First-principles data

Within hybrid DFT (HSE06), TaMoO4 in Cmmm (remark: doubtful: it includes the strain energy of another functional's geometry) is found to have a formation energy per atom of -2.16 eV/atom. Within DFT (r2SCAN), Co₂NiAgAl₄ in Cmmm, No. 65 is found to have a formation energy per atom of -0.40 eV/atom. Within DFT (PBEsol), ordered PbS₀.₅Se₀.₅ in Cm, No. 8 is found to have a formation energy per atom of -0.55 eV/atom. Within DFT (PBEsol), Sc8TeS3 in I4mm is found to have a formation energy per atom of -1.08 eV/atom. Within DFT-LDA, BaMo₃Se₃ in P6₃/m, No. 176 (remark: doubtful: it includes the strain energy of another functional's geometry) is found to have a formation energy per atom of -0.86 eV/atom. Ti₄AuGaC₂ in P6̄m2, No. 187 was studied in MACE-MPA-0 (machine-learned potential), where its formation energy per atom equals -0.74 eV/atom. Within optB88-vdW, K₂NaGaI₄ in P2/m, No. 10 (remark: doubtful: it includes the strain energy of another functional's geometry) is found to have a formation energy per atom of -1.61 eV/atom. Within SevenNet-0 (machine-learned potential), Pd2Ge3 in Pnma (remark: doubtful: it relaxed to a cell whose proportions differ from the given one's by over 8%) is found to have a formation energy per atom of -0.33 eV/atom. Within MACE-MPA-0 (machine-learned potential), Ti₈Ta₄Co₃Ni in I4/mmm, No. 139 is found to have a formation energy per atom of -0.18 eV/atom. Within MACE-MPA-0 (machine-learned potential), SrLa₂ in I4/mmm, No. 139 is found to have a formation energy per atom of 0.07 eV/atom. Sc₃IrRhSn in I4/mmm, No. 139 was studied in DFT (PBEsol), where its formation energy per atom equals -0.89 eV/atom. TiPd₂In in P6₃/mmc, No. 194 was studied in DFT (PBEsol), where its formation energy per atom equals -0.54 eV/atom. Within vdW-DF2, Au₈Zn₂Sn in C2/m, No. 12 (remark: doubtful: it includes the strain energy of another functional's geometry) is found to have a formation energy per atom of 0.07 eV/atom. Within N12, PdIn3 in Cmcm (remark: doubtful: it relaxed to a cell whose proportions differ from the given one's by over 8%) is found to have a formation energy per atom of -0.31 eV/atom. TiV6Mn2 in C2/m was studied in DFT-LDA (remark: doubtful: it includes the strain energy of another functional's geometry), where its formation energy per atom equals -0.14 eV/atom. Na₂LaYTeS₃ in Pm, No. 6 was studied in DFT (PBEsol), where its formation energy per atom equals -1.69 eV/atom.